PBE0-D3(BJ)//ωB97X-D3(BJ) predicts that the gas-phase ion-pair formation e⁻ + PH2I → PH2⁺ + I⁻ + e⁻ (remark: not checked against measurements) has a thermochemical threshold energy at 0 K of 9.20 eV.
B2GP-PLYP-D3(BJ)//ωB97X-D3(BJ) gives the gas-phase dissociative electron attachment e⁻ + RuHCl3 → RuCl3 + H⁻ (remark: not checked against measurements; a ground state's spin is unsure) a thermochemical threshold energy at 0 K of 1.91 eV.
r2SCAN-D4//ωB97X-D3(BJ) predicts that gas-phase dissociative attachment (e + Co(CO)₃ → CO + Co(CO)₂⁻) (remark: not checked against measurements; a ground state's spin is unsure) has a thermochemical threshold energy at 0 K of 0.71 eV.
B2GP-PLYP-D3(BJ)//ωB97X-D3(BJ) gives the gas-phase dissociative electron attachment e⁻ + Re(OMe) → Re + OCH3⁻ (remark: not checked against measurements) a thermochemical threshold energy at 0 K of 1.38 eV.
B2GP-PLYP-D3(BJ)//ωB97X-D3(BJ) predicts that the ionizing collision of an electron with a free SiF₂BrI molecule producing SiF₂Br + I⁺ + 2e (remark: not checked against measurements) has a thermochemical threshold energy at 0 K of 13.48 eV.
r2SCAN-D4//ωB97X-D3(BJ) predicts that the dissociative (e,2e) ionization of gas-phase BF(NH₂)₂ to NH₂⁺ and neutral BF(NH₂) (remark: not checked against measurements) has a thermochemical threshold energy at 0 K of 16.33 eV.
r2SCAN-D4//ωB97X-D3(BJ) predicts that dissociative ionization of gaseous Hf(OH) by electron impact yielding Hf⁺ + OH + 2 e⁻ (remark: not checked against measurements; an atom's spin-orbit lowering may be too small) has a thermochemical threshold energy at 0 K of 12.17 eV.
B2GP-PLYP-D3(BJ)//ωB97X-D3(BJ) gives electron-impact ion-pair formation from gas-phase InBrI giving InBr⁺ and I⁻ (remark: not checked against measurements) a thermochemical threshold energy at 0 K of 7.21 eV.
B2GP-PLYP-D3(BJ)//ωB97X-D3(BJ) gives the gas-phase dissociative ionization e⁻ + RhCl3 → RhCl2⁺ + Cl + 2 e⁻ (remark: not checked against measurements; a ground state's spin is unsure) a thermochemical threshold energy at 0 K of 12.15 eV.
B2GP-PLYP-D3(BJ)//ωB97X-D3(BJ) gives the gas-phase ion-pair formation e⁻ + Ge(OMe)2 → Ge(OMe)⁺ + OCH3⁻ + e⁻ (remark: not checked against measurements) a thermochemical threshold energy at 0 K of 8.91 eV.
ωB97M-V//ωB97X-D3(BJ) predicts that the gas-phase dissociative ionization e⁻ + GeHMe → GeMe + H⁺ + 2 e⁻ (remark: not checked against measurements) has a thermochemical threshold energy at 0 K of 16.34 eV.
r2SCAN-D4//ωB97X-D3(BJ) predicts that the reaction Al(NCO)(g) + e⁻ → Al⁺(g) + NCO⁻(g) + e⁻ (remark: not checked against measurements) has a thermochemical threshold energy at 0 K of 7.95 eV.
CCSD(T)//ωB97X-D3(BJ) predicts that gas-phase CHF₂CHF⁺ production via e⁻ + CF₃CHFCHF₂ → CHF₂CHF⁺ + CF₃ + 2e⁻ (parent molecule: 1,1,1,2,3,3-hexafluoropropane) has a thermochemical threshold energy at 0 K of 13.34 eV.
ωB97M-V//ωB97X-D3(BJ) predicts that the gas-phase dissociative ionization e⁻ + Ta(tBu)Cl4 → TaCl4⁺ + tBu + 2 e⁻ (remark: not checked against measurements) has a thermochemical threshold energy at 0 K of 9.09 eV.
ωB97M-V//ωB97X-D3(BJ) gives the gas-phase ion-pair formation e⁻ + InMe3 → InMe2⁺ + CH3⁻ + e⁻ (remark: not checked against measurements) a thermochemical threshold energy at 0 K of 8.50 eV.
r2SCAN-D4//ωB97X-D3(BJ) gives electron-impact ion-pair formation from gas-phase GeCl₃(OAc) giving GeCl₂(OAc)⁺ and Cl⁻ (remark: not checked against measurements) a thermochemical threshold energy at 0 K of 7.35 eV.
CCSD(T)//ωB97X-D3(BJ) gives Cl atom elimination from SnCl₃Br upon gas-phase electron capture to leave the SnCl₂Br⁻ anion (remark: not checked against measurements) a thermochemical threshold energy at 0 K of -0.54 eV.
B2GP-PLYP-D3(BJ)//ωB97X-D3(BJ) predicts that the gas-phase dissociative electron attachment e⁻ + Hhfac → CF3C(O)CHC(CF2)OH + F⁻ (parent molecule: hexafluoroacetylacetone (enol)) (remark: not checked against measurements) has a thermochemical threshold energy at 0 K of 1.46 eV.
B2GP-PLYP-D3(BJ)//ωB97X-D3(BJ) gives the gas-phase dissociative electron attachment e⁻ + MoO2Cl(NEt2) → MoO2(NEt2)⁻ + Cl (remark: not checked against measurements) a thermochemical threshold energy at 0 K of 3.09 eV.
CCSD(T)//ωB97X-D3(BJ) predicts that the ionizing collision of an electron with a free CFBr molecule producing CF + Br⁺ + 2e has a thermochemical threshold energy at 0 K of 14.33 eV.
PBE0-D3(BJ)//ωB97X-D3(BJ) predicts that the gas-phase dissociative ionization e⁻ + NbCl5(OH2) → NbCl5 + H2O⁺ + 2 e⁻ (remark: not checked against measurements) has a thermochemical threshold energy at 0 K of 13.00 eV.
r2SCAN-D4//ωB97X-D3(BJ) gives electron-impact ion-pair formation from gas-phase TaHCl₂ giving TaHCl⁺ and Cl⁻ (remark: not checked against measurements) a thermochemical threshold energy at 0 K of 9.22 eV.
r2SCAN-D4//ωB97X-D3(BJ) gives the gas-phase dissociative ionization e⁻ + MoEtCl3 → MoEtCl2 + Cl⁺ + 2 e⁻ (remark: not checked against measurements) a thermochemical threshold energy at 0 K of 16.99 eV.
PBE0-D3(BJ)//ωB97X-D3(BJ) predicts that gas-phase H⁺ formation via e⁻ + AgH → Ag + H⁺ + 2e⁻ (remark: not checked against measurements) has a thermochemical threshold energy at 0 K of 15.80 eV.